| formula | symmetry | system | theory | volume [Å³ per atom] |
|---|---|---|---|---|
| LaNi₃Cu₂ | P6/mmm | +1.2% biaxial strain parallel to (0001) | PBEsol | 14 |
| Zr₃V₃C₂N₄ | P3m1 | - | r²SCAN | 11 |